Ni(CO)4* → Ni(CO)3* + CO* step on Si-terminated NiSi2(111) already holding 5.2 CH3* per nm², supercell area of 1.15 nm² / harmonic transition-state theory on RPBE//rev-vdW-DF2 (remark: any barrier to entering the layer is left out; may be too fast, as any rise to the separated fragments isn't counted) / log10 γ (reaction probability per gas-phase collision with the surface, no blocking by the layer, 300 °C): -21.8
surface reaction RhH(CO)4_ads → Rh(CO)4_ads + H_ads on Rh(111) with 7.9 × 10¹⁴ cm⁻² of preadsorbed O, supercell area of 1.01 nm² / harmonic transition-state theory on optB88-vdW//rev-vdW-DF2 (remark: the same calculation in rev-vdW-DF2 missed its lab check on clean surfaces' barriers; the layer rearranges into a higher form than its reference, and a lower one may exist; the search may have missed a lower arrangement of the layer; the saddle is mainly another motion than the bond's breaking; may be too fast, as any rise to the separated fragments isn't counted) / log10 γ (reaction probability per gas-phase collision with the surface, no blocking by the layer, 300 °C): 0.0
decomposition of Rh(CH2CHCH2)(CO)2* to Rh(CO)2* + CH2CHCH2* on C2H5-covered Al/Rh-terminated RhAl(110) at 4.0 C2H5/nm², supercell area of 1.01 nm² / harmonic transition-state theory on optB88-vdW//rev-vdW-DF2 (remark: the same calculation in rev-vdW-DF2 missed its lab check on clean surfaces' barriers; DFT didn't follow the whole path; may be too fast, as any rise to the separated fragments isn't counted) / log10 γ (reaction probability per gas-phase collision with the surface, no blocking by the layer, 300 °C): 0.0
reaction H2O2* → 2 OH* on Ir(111) precovered with 1.9 hfac per nm², 1.61 nm² cell, hfac: hexafluoroacetylacetonate / harmonic transition-state theory on optB88-vdW//rev-vdW-DF2 (remark: the same calculation in rev-vdW-DF2 missed its lab check on clean surfaces' barriers; the saddle has no imaginary mode on a rigid slab; any barrier to entering the layer is left out; the saddle is mainly another motion than the bond's breaking) / log10 γ (reaction probability per gas-phase collision with the surface, no blocking by the layer, 300 °C): 0.0
reaction Mo(CH2CHCH2)Cp(CO)2* → Mo(CH2CHCH2)Cp(CO)* + CO* on Mo(110) precovered with 9.1 CO per nm², supercell area of 1.75 nm² / harmonic transition-state theory on rev-vdW-DF2 (remark: this method missed its lab check on clean surfaces' barriers; any barrier to entering the layer is left out; may be too fast, as any rise to the separated fragments isn't counted) / log10 γ (reaction probability per gas-phase collision with the surface, no blocking by the layer, 300 °C): 0.0
reaction SiO* → O* + Si* on Si-terminated Mo3Si(110) precovered with 11.8 O per nm², supercell area of 1.35 nm² / harmonic transition-state theory on RPBE//rev-vdW-DF2 (remark: the layer has a lower arrangement that the search missed; the barrier may be too high, as the path starts above the reactants' lowest state; the saddle has no imaginary mode on a rigid slab; the surface itself rearranges; the layer rearranges into a higher form than its reference, and a lower one may exist; any barrier to entering the layer is left out) / log10 γ (reaction probability per gas-phase collision with the surface, no blocking by the layer, 300 °C): -2.7
reaction Si2Cl6* → 2 SiCl3* on Si-terminated PtSi(011) (axes b < a < c) precovered with 3.8 PF3 per nm², supercell area of 1.58 nm² / harmonic transition-state theory on RPBE//rev-vdW-DF2 (remark: the layer has a lower arrangement that the search missed; the surface itself rearranges; only an estimate, as no saddle converged; may be too fast, as any rise to the separated fragments isn't counted) / log10 γ (reaction probability per gas-phase collision with the surface, no blocking by the layer, 300 °C): -35.2
the reaction SiH2I2* → SiH2I* + I* on Si-terminated CoSi2(111) precovered with 3.4 acac per nm², 1.49 nm² cell, acac: acetylacetonate / harmonic transition-state theory on rev-vdW-DF2 (remark: this method missed its lab check on clean surfaces' barriers; the layer has a lower arrangement that the search missed; the surface itself rearranges; counts from the reactant's rearranged layer; the top may be too high, as its layer is in a higher form than the reactant's; the barrier may be too low, as DFT didn't follow the whole path; a lower path may have been missed) / log10 γ (reaction probability per gas-phase collision with the surface, no blocking by the layer, 300 °C): -8.9
reaction SiH3N(CH3)2* → N(CH3)2* + SiH3* on Si-terminated C54-TiSi2(111) precovered with 5.9 I per nm², supercell area of 1.36 nm² / harmonic transition-state theory on r2SCAN+rVV10//rev-vdW-DF2 (remark: the same calculation in rev-vdW-DF2 missed its lab check on clean surfaces' barriers; the layer has a lower arrangement that the search missed; the surface itself rearranges; any barrier to entering the layer is left out; may be too fast, as any rise to the separated fragments isn't counted) / log10 γ (reaction probability per gas-phase collision with the surface, no blocking by the layer, 300 °C): -8.2
reaction Sc(acac)3* → Sc(CH3C(O)CHC(CH2)O)(acac)2* + H* on Al/Sc-terminated Al3Sc(111) precovered with 3.4 C2H5 per nm², 2.03 nm² cell, acac: acetylacetonate / harmonic transition-state theory on r2SCAN+rVV10//rev-vdW-DF2 (remark: the same calculation in rev-vdW-DF2 missed its lab check on clean surfaces' barriers; any barrier to entering the layer is left out; may be too fast, as any rise to the separated fragments isn't counted) / log10 γ (reaction probability per gas-phase collision with the surface, no blocking by the layer, 300 °C): -4.9
the reaction NbCl5* → NbCl4* + Cl* on Si-terminated NbSi2(10-12) precovered with 5.2 I per nm², 1.53 nm² cell / harmonic transition-state theory on r2SCAN+rVV10//rev-vdW-DF2 (remark: the same calculation in rev-vdW-DF2 missed its lab check on clean surfaces' barriers; any barrier to entering the layer is left out; only an estimate, as no saddle converged; may be too fast, as any rise to the separated fragments isn't counted) / log10 γ (reaction probability per gas-phase collision with the surface, no blocking by the layer, 300 °C): -0.2
splitting of surface-bound CoCl2 into surface-bound CoCl and Cl on the Co/Si-terminated (100) face of CoSi already carrying 13.7 adsorbed silicon atoms per square nanometer, supercell area of 1.17 nm² / harmonic transition-state theory on RPBE//rev-vdW-DF2 (remark: the saddle has no imaginary mode on a rigid slab) / common logarithm of the reaction probability per molecule striking the surface from the gas at 300 °C: 0.0
reaction Ni(CH2CHCH2)(Cp)* → Ni(cyclo[CCHCHCHCH])(CH2CHCH2)* + H* on Ni/Si-terminated NiSi(111) precovered with 2.6 N(CH3)2 per nm², supercell area of 1.16 nm² / harmonic transition-state theory on r2SCAN+rVV10//rev-vdW-DF2 (remark: the same calculation in rev-vdW-DF2 missed its lab check on clean surfaces' barriers; the barrier may be too high, as the path starts above the reactants' lowest state; the layer rearranges into a higher form than its reference, and a lower one may exist; any barrier to entering the layer is left out; may be too fast, as any rise to the separated fragments isn't counted) / log10 γ (reaction probability per gas-phase collision with the surface, no blocking by the layer, 300 °C): -1.7
reaction HCOOH* → HCO* + OH* on Ru(0001) precovered with 1.3 (Cp) per nm², supercell area of 1.59 nm² / harmonic transition-state theory on RPBE//rev-vdW-DF2 (remark: any barrier to entering the layer is left out) / log10 γ (reaction probability per gas-phase collision with the surface, no blocking by the layer, 300 °C): -8.4
the reaction Al(CH3)2Cl* → Al(CH3)2* + Cl* on Al/Ni-terminated NiAl(110) precovered with 7.5 CH3 per nm², 0.94 nm² cell / harmonic transition-state theory on optB88-vdW//rev-vdW-DF2 (remark: the same calculation in rev-vdW-DF2 missed its lab check on clean surfaces' barriers; the layer has a lower arrangement that the search missed; the barrier may be far too high, as the path may not begin at the reactant's lowest pose; the layer rearranges into a higher form than its reference, and a lower one may exist; any barrier to entering the layer is left out) / log10 γ (reaction probability per gas-phase collision with the surface, no blocking by the layer, 300 °C): -9.0
reaction TiCpCl3* → TiCl3* + (Cp)* on Al-terminated γ-TiAl(110) precovered with 7.3 Cl per nm², supercell area of 1.37 nm² / harmonic transition-state theory on r2SCAN+rVV10//rev-vdW-DF2 (remark: the same calculation in rev-vdW-DF2 missed its lab check on clean surfaces' barriers; the surface itself rearranges; the energy of spin polarization is rev-vdW-DF2's; the program warned about an electronic state; counts from the reactant's rearranged layer; the search may have missed a lower arrangement of the layer; may include a further rebuilding of the surface; the layer is metastable; a lower path may have been missed; only an estimate, as no saddle converged; the slab's lower magnetic state isn't used; may be too fast, as any rise to the separated fragments isn't counted) / log10 γ (reaction probability per gas-phase collision with the surface, no blocking by the layer, 300 °C): -17.1
AlH(CH3)2* dissociation to Al(CH3)2* and H* on the Al/Co-terminated CoAl(110) surface at a preadsorbed Al coverage of 14.3 nm⁻², supercell area of 0.91 nm² / harmonic transition-state theory on RPBE//rev-vdW-DF2 / common logarithm of the reaction probability per molecule striking the surface from the gas at 300 °C: 0.0
Ta(CH3)3Cl2* → Ta(CH3)3Cl* + Cl* on H-precovered, Si-terminated TaSi2(10-12) (13.8 H/nm²), supercell area of 1.53 nm² / harmonic transition-state theory on RPBE//rev-vdW-DF2 (remark: the surface itself rearranges; may be too fast, as any rise to the separated fragments isn't counted) / log10 γ (reaction probability per gas-phase collision with the surface, no blocking by the layer, 300 °C): -20.3